Calculated properties

Crystal, System, Functional, Remark, (+3/+5) charge transition level above the VBM [eV], (+3/+5) charge transition level below the CBM [eV]
monoclinic hafnium dioxide, Al_Hf–S_O complex, DFT-HSE06, the host may rearrange around Al_Hf–S_O(+5); Al_Hf–S_O(+5) may not be converged; a level of Al_Hf–S_O may be missing, 0.87, 4.82